With GGA-PBEsol, we obtain for the Se(N) defect in Hf1 Mo1 N1 (space group P4/nmm, no. 129) (1 in 8) a density of states within about 0.4 eV of the Fermi energy of 0.394 states/eV per atom. Calculations on Co1 Fe3 Ti6 Zn2 (space group I4mm, no. 107) with GGA-PBEsol yield a density of states within about 0.4 eV of the Fermi energy of 0.779 states/eV per atom, a spin polarisation near the Fermi level of 9.59 % and a maximum spin magnetic moment on a single atom of 0.582 μB. With HISS, we obtain for Ag substituting for Pd (next to 4 Al and 8 Pd) in TaPd6Al (space group P4/mmm) (1 in 24) a density of states within about 0.4 eV of the Fermi energy of 0.250 states/eV per atom. With HSE, we obtain for P1 Si2 Te3 Y6 (space group C2/m, no. 12) a density of states within about 0.4 eV of the Fermi energy of 0.202 states/eV per atom. Calculations on WC-type NbN (space group P-6m2) with SOGGA yield a density of states within about 0.4 eV of the Fermi energy of 0.154 states/eV per atom. Calculations on As1 Cd1 Sb1 Sn1 (space group Cm, no. 8) with DFT-LDA yield a density of states within about 0.4 eV of the Fermi energy of 0.099 states/eV per atom. Calculations on Co5 Ni3 (space group Cmmm, no. 65) with N12 yield a density of states within about 0.4 eV of the Fermi energy of 1.193 states/eV per atom, a spin polarisation near the Fermi level of -67.97 % and a maximum spin magnetic moment on a single atom of 1.611 μB. With BEEF-vdW, we obtain for Ag1 Cu8 Ni1 Pt2 (space group P2/m, no. 10) a density of states within about 0.4 eV of the Fermi energy of 0.531 states/eV per atom. Calculations on a neutral Y vacancy (next to 2 Ga, 6 In and 6 Y) in Y6In5Ga (space group C2/m) (36-atom cell) with r²SCAN yield a density of states within about 0.4 eV of the Fermi energy of 0.535 states/eV per atom. With optB88-vdW, we obtain for Mo1 Zn6 (space group Fm-3m, no. 225) a density of states within about 0.4 eV of the Fermi energy of 0.663 states/eV per atom. Calculations on the I(Se) defect (site 3 of 4) in Nb1 S2 Se2 W1 (space group P3m1, no. 156) (1 in 16) with DFT-LDA (remark: doubtful: the cells may differ in a second way, such as a distortion that only some of them made, so their differences needn't come from the stated change) yield a density of states within about 0.4 eV of the Fermi energy of 0.341 states/eV per atom. With GGA-PBEsol, we obtain for Ge substituting for Si in PuSi (space group Pnma) (25% Ge) (remark: doubtful) a density of states within about 0.4 eV of the Fermi energy of 2.765 states/eV per atom. With GGA-PBEsol, we obtain for the neutral Mn(Ti) defect in Mn4 Mo1 Ti1 (space group F-43m, no. 216) (24-atom cell) a density of states within about 0.4 eV of the Fermi energy of 1.366 states/eV per atom, a spin polarisation near the Fermi level of -6.48 %, a cell spin magnetic moment of 0.857 μB and a maximum spin magnetic moment on a single atom of 2.468 μB. With LDA+SOC, we obtain for the neutral Mg(Al) defect (site 1 of 4) in Al8 La1 Mg3 (space group P3, no. 143) (36-atom cell) a density of states within about 0.4 eV of the Fermi energy of 0.440 states/eV per atom. Calculations on S1 Zr2 (space group P63/mmc, no. 194) with GGA-PBEsol yield a density of states within about 0.4 eV of the Fermi energy of 0.604 states/eV per atom. Calculations on the Sb(Ir) defect in CsCl-type IrAl (1 in 16) with DFT-LDA yield a density of states within about 0.4 eV of the Fermi energy of 0.357 states/eV per atom.